Calculated properties

compound, symmetry, case, method, remark, result
ScAg3As2O8, No. 12, -, MS2, -, electron band mass 0.36 mₑ
Ni3Li, Pmm2, -, DFT-PBEsol, -, average DOS within approximately ±0.2 eV of the Fermi level 1.167 states/eV per atom; Fermi velocity averaged over the Fermi surface 1.985 10⁵ m/s; spin polarisation in the vicinity of the Fermi level -58.62 %; Hill shear modulus 64.02 GPa; isotropic Young's modulus in the Voigt–Reuss–Hill (VRH) scheme 168.2 GPa; largest atomic spin magnetic moment 0.478 μB
CHF3, No. 173, under 8 GPa pressure, r2SCAN+D3(BJ), doubtful: two programs disagree under rVV10, electron band mass 2.41 mₑ
Co2PtNi3, No. 156, "biaxially strained by -3.6% in the (0001) plane, cell otherwise fixed", DFT-PBEsol, -, average DOS within approximately ±0.2 eV of the Fermi level 1.121 states/eV per atom; spin polarisation in the vicinity of the Fermi level -69.06 %; largest atomic spin magnetic moment 1.682 μB; local orbital moment on the most magnetic species 0.067 μB; strain energy 62.02 meV atom⁻¹; mean in-plane stress σ∥ (positive = tensile) -26.49 GPa
In4AlP4Sb, Imm2, -, GAM, -, lowest zone-center optical phonon frequency (negative if imaginary) 40.85 cm-1
PtCd15, No. 187, -, PET-OMAD-S (machine-learned potential), -, formation energy -0.05 eV per atom
ordered Cd0.75Hg0.25S, No. 160, (11-20) in-plane biaxial strain of +3%, AM05, -, strain energy 13.34 meV atom⁻¹; mean in-plane stress σ∥ (positive = tensile) 2.857 GPa
InSH, No. 6, uniaxial strain ∥ [001]: +1%, rev-vdW-DF2, -, electron band mass 0.31 mₑ
PtS2, No. 58, -, PBEsol+SOC, -, average DOS within approximately ±0.2 eV of the Fermi level 0.422 states/eV per atom
Sn3Bi2Se3Te3, No. 12, (010) in-plane biaxial strain of +3%, DFT (r2SCAN), -, volume 32.9 A^3/atom
SnSi2O6, C222, -, HSE06@PBE, -, calculated VBM–CBM gap 5.21 eV
ZrSn2S4Se2, No. 8, uniaxial strain ∥ [010]: +2.4%, r2SCAN+D3(BJ), -, volume 24.6 A^3/atom
ordered RhAl1.5In1.5, No. 26, -, PET-OMat-S (machine-learned potential), -, volume 18.8 A^3/atom
Cs2TlScCl6, No. 123, -, DFT-PBEsol, -, volume 32.4 A^3/atom
Co4Sn, No. 166, -, DFT (r2SCAN), -, single-crystal elastic constant C44 57.38 GPa; largest atomic spin magnetic moment 2.136 μB
TeAsCl, No. 156, -, PBEsol+D3(BJ), -, electron band mass 0.17 mₑ
V2Pt3Zn, No. 123, -, DFT (r2SCAN), -, formation energy -0.62 eV per atom
Ca2CdPSb, No. 36, -, DFT-PBEsol, -, volume 25.9 A^3/atom
CoPtZrSi2, No. 22, -, PBEsol+DMFT, -, largest local d moment surviving at long times in the paramagnet 0.304 μB; largest instantaneous d-shell moment m_inst 1.381 μB; m*/m_band 1.292
VCo3, No. 221, (001) in-plane biaxial strain of +2.4%, hybrid DFT (HSE06), -, calculated VBM–CBM gap 0.00 eV
AuCl3, No. 14, -, rev-vdW-DF2, -, median optical transition energy 3.808 eV
Sn2SiGe2, R3m, -, GFN1-xTB (tight binding), -, volume 27.3 A^3/atom
Ba2Au3Pb4As, No. 115, at the lattice parameters of Ba2Au3Sn4As, r2SCAN+SOC, -, calculated VBM–CBM gap 0.00 eV
Ca2LiGa3Al4, No. 115, at the lattice parameters of Ca2CuGa3Al4, DFT-PBEsol, -, K0 66 GPa